Q: What does DFT-PBEsol give for InBPSb [Pmmm]?
A: The formation energy from the elements is 0.9 eV atom⁻¹.

Q: What does DFT (LDA) give for Ag$_2$Te$_3$ [R$\bar{3}$m]?
A: The formation energy from the elements is 0.0 eV atom⁻¹.

Q: What does DFT (r2SCAN) give for Cs$_3$WO$_8$ [I$\bar{4}$2m]?
A: The formation energy from the elements is -1.3 eV atom⁻¹.

Task: estimate the optPBE-vdW result for SnPb$_3$O$_6$ [R3].
Answer: formation energy from the elements -1.4 eV atom⁻¹